DFT results

monoclinic ordered GeS0.5Se0.5 (P21/m, monoclinic)
functional: DFT (LDA)
remark: doubtful: it includes the strain energy of another functional's geometry
energy of formation: -0.28 eV per atom

CdZrSb2 (P3m1)
functional: PET-MAD-S 1.6 (machine-learned potential)
energy of formation: -0.22 eV per atom

monoclinic CrMnB8 (C2/m, monoclinic)
functional: DFT-PBEsol
remark: doubtful: it includes the strain energy of another functional's geometry
energy of formation: -0.32 eV per atom

BAlN2 (Pmn21)
functional: PET-OMat-S (machine-learned potential)
energy of formation: -1.07 eV per atom